According to HSE06 ΔSCF on r2SCAN+rVV10 geometries, a surface Hf atom (bonded to 6 O, and to O of the adsorbate; 1.9 Å below the adsorbate-free surface's top heavy atom) beside reacted HCOOH (split into CHO2 (on Hf) and H (on O)) on hydroxylated m-HfO2(-111) with 2.3 terminal OH, 2.3 bridging OH and 2.3 H2O per nm² (surface coverage 0.76 nm⁻²) (remark: its lab check passed, but had no case like this; its calibration, in a metal, may not carry over; other products may be lower; less sure for a transition metal in a compound) has a core-level Hf 4f7/2 binding energy (from the vacuum level of the adsorbate-free surface, calibrated to one measured line) of 21.09 eV.